When Mg4Hf (space group I4/mmm, tetragonal) is calculated with DFT-r2SCAN, the ⟨q_Bader⟩(Mg) is 0.46 e and the ⟨q_Bader⟩(Hf) is -1.84 e.

When chalcopyrite lithium indium diselenide is calculated with r²SCAN+rVV10, the ⟨q_Bader⟩(Li) is 0.88 e, the ⟨q_Bader⟩(In) is 1.16 e and the ⟨q_Bader⟩(Se) is -1.02 e.

We ran r²SCAN+rVV10 on Y8GeSi3Te4 (space group R-3m, rhombohedral) and found that its ⟨q_Bader⟩(Y) is 1.73 e, its ⟨q_Bader⟩(Ge) is -2.07 e, its ⟨q_Bader⟩(Si) is -2.09 e and its ⟨q_Bader⟩(Te) is -1.38 e.

When Cs2Gd2Se3S (space group P3m1) is calculated with r²SCAN+rVV10, the ⟨q_Bader⟩(Cs) is 0.77 e, the ⟨q_Bader⟩(Gd) is 1.89 e, the ⟨q_Bader⟩(Se) is -1.32 e and the ⟨q_Bader⟩(S) is -1.38 e.